Simulation summary

AM05 predicts that the (110) surface of Au5Cu in P4/mmm (4.0 Å film) has an electron work function of 5.24 eV.
HSE12s gives the (110) face of tetragonal Al3Co2Mn in P4/mmm (6.0-Å-thick slab) (remark: doubtful) an electron work function of 4.57 eV.
HSE12s gives the (001) face of tetragonal HfSbY in P4/nmm (8.1-Å-thick slab) an electron work function of 2.15 eV.
DFT (PBEsol) gives a (100) film of Cr4Ru (about 10 Å thick ({210} on the underlying cubic axes), with Mn for the outermost Cr) (remark: doubtful) an electron work function of 4.47 eV.
hybrid DFT (HSE06) gives the (11-20) face of hexagonal IrPd5 in P-6m2 (5.5-Å-thick slab) an electron work function of 5.13 eV.
DFT (PBEsol) gives the (11-20) face of rhombohedral C4Nb2TiW in R3m (7.7-Å-thick slab) an electron work function of 4.04 eV.
DFT (r2SCAN) predicts that a (001)-oriented film of GePt4Y (thickness: approx. 14 Å, indexing: ordered cell) has an electron work function of 3.80 eV.
DFT (PBEsol) predicts that the (010) face of monoclinic BBr3Cl2Sc4 in C2/m (7.2-Å-thick slab) has an electron work function of 2.91 eV.
hybrid DFT (HSE06) gives the (110) face of tetragonal Cu5La4Y in P4/mmm (5.0-Å-thick slab) an electron work function of 2.72 eV.
r2SCAN+rVV10 gives the (110) face of tetragonal AgIr2Mg3 in P4/mmm (11.2-Å-thick slab) an electron work function of 4.47 eV.
DFT (PBEsol) gives the (110) face of tetragonal GaIn2Te3 in I4/mmm (6.1-Å-thick slab) an electron work function of 4.41 eV.
DFT (r2SCAN) predicts that the (110) surface of Sc2RuCo in P4/mmm (8.8 Å film) has an electron work function of 4.04 eV.
r2SCAN+D3(BJ)-ATM gives the (100) face of orthorhombic Sc2Se in Pnma (14.4-Å-thick slab) an electron work function of 3.47 eV.
DFT (r2SCAN) predicts that the (001) face of orthorhombic NiO3Y perovskite (10.3-Å-thick slab) has an electron work function of 5.63 eV.
DFT (PBEsol) gives the (11-20) face of hexagonal PdSnZr in P63/mmc (9.3-Å-thick slab) an electron work function of 4.46 eV.
DFT (r2SCAN) predicts that the (110) surface of YAgCu in I4mm (10.0 Å film) has an electron work function of 3.49 eV.